r²SCAN ΔSCF on r²SCAN+rVV10 geometries gives a surface Zr atom (bonded to 6 O, and to Br of the adsorbate; 1.7 Å below the adsorbate-free surface's top heavy atom) beside reacted HBr (split into Br (on Zr) and H (on O)) on hydroxylated monoclinic ZrO2(-111), with 4.5 bridging OH per nm² (coverage 0.75 per nm²) (remark: its lab check passed, but had no case like this; other products may be lower; less sure for a transition metal in a compound) an EB(Zr 3d5/2) − EB(substrate Zr 3d5/2) of 0.09 eV, a Zr 3d5/2 core-level shift excluding final-state screening, relative to the same line of the substrate of 0.10 eV and a final-state (screening) contribution to the Zr 3d5/2 binding energy shift from the substrate line of -0.01 eV.